Computed values

Task: estimate the HSE06 on r²SCAN+rVV10 geometries result for tin-doped monoclinic Hf0.5Zr0.5O2, S.G. P21/c, 6.25% cation-site doping, 1.56% of O sites vacant and uncompensated (fully relaxed, single Hf15Zr15Sn2O63 SQS) (remark: not checked against measurements).
Answer: energy relative to the polar Pca21 phase -50.2 meV per formula unit

Q: What does HSE06 ΔSCF on r²SCAN geometries give for a rhodium dopant on a silicon site (RhSi) in beta-trisilicon tetranitride in P63/m, #176 (charge +1, atom: N with 2 Si at 1.75 to 1.76 Å and 1 Rh at 1.82 Å, 1.8 Å from the defect) (remark: such values missed their lab check)?
A: The core-level N 1s binding-energy shift (relative to the same site in the perfect crystal) is 1.29 eV and the core-level N 1s binding-energy shift (relative to the mean over N's sites in the perfect crystal) is 0.98 eV.

Q: What does DFT (r2SCAN) give for a titanium dopant on a hafnium site (TiHf) in hafnium dioxide (HfO2) in Pca21, #29?
A: The distance from the Ti atom to its nearest neighbour, O (charge -1) is 2.02 Å, the displacement of the Ti atom from the lattice site (charge -1) is 0.06 Å, the distance from the Ti atom to its nearest neighbour, O (charge -2) is 2.14 Å and the displacement of the Ti atom from the lattice site (charge -2) is 0.07 Å.

Q: What does scalar-relativistic r²SCAN give for an isolated pair of neutral Al and Sb atoms (lowest electronic state found, relative to the separate atoms) (remark: not checked against measurements)?
A: The interaction energy (1.2 Å apart) is 47.48 eV, the interaction energy (1.3 Å apart) is 32.09 eV, the interaction energy (1.4 Å apart) is 21.68 eV, the interaction energy (1.5 Å apart) is 14.42 eV, the interaction energy (1.6 Å apart) is 9.274 eV and the interaction energy (1.8 Å apart) is 3.064 eV.